DFT results

HSE06 gives SrMg2N2 (space group Pnma) an energy of formation of -0.7 eV per atom.

r²SCAN predicts that Ni3IrZn4 (space group P4/mmm) has an energy of formation of -0.2 eV per atom.

r²SCAN predicts that monoclinic Ca2AlSbO6 (space group P2_1/c) has an energy of formation of -2.8 eV per atom.

r²SCAN predicts that ZnGa2GeO6 (space group R3) has a density of 6.44 g/cm³, an energy above competing phases of 73 meV/atom and a cohesive energy of 4.69 eV/atom.

r2SCAN+DMFT at 600 K with a fixed double counting predicts that Mn2Al3Ge (space group C2) (double counting: fixed, bands: r2scan, kelvin: 600) has a resistivity's change with a tenth of the assumed scattering rate of 2 % and a paramagnet's electronic thermal conductivity at 600 K by DMFT of 5.2 W/(m K).

r2SCAN+U predicts that monoclinic InV3O9 (space group P2_1/m) has a shear modulus of 46 GPa and a Young's modulus of 120 GPa.

HSE06 gives trigonal InSiAsO6 (space group P312) an energy of formation of -1.9 eV per atom.

r2SCAN+U predicts that trigonal MgV2O3 (space group P-3m1) has a bulk modulus of 177 GPa.

the bands' velocities (r2SCAN, with PBEsol's spin-orbit correction) predicts that Pd5Ag2Au5 (space group P-4m2) (spin-orbit: if heavy) has a plasma energy in r2SCAN of 4.23 eV.

anisotropic Eliashberg theory in r2SCAN predicts that cubic CoBe4Si (space group F-43m) (spin-orbit: if heavy) has a superconducting temperature by anisotropic Eliashberg theory in r2SCAN, with any correction for spin-orbit coupling of 0.2 K.

r²SCAN gives monoclinic Na4B5C5 (space group C2/m) a density of 2.41 g/cm³, an energy above competing phases of 46 meV/atom, a cohesive energy of 5.34 eV/atom and a states at Fermi level of 0.19 per eV per atom.

r2SCAN, of the electrons alone, at long wavelengths gives orthorhombic TiGe2O6 (space group Pnnm) a birefringence of 0.193 and a refractive index of 2.222.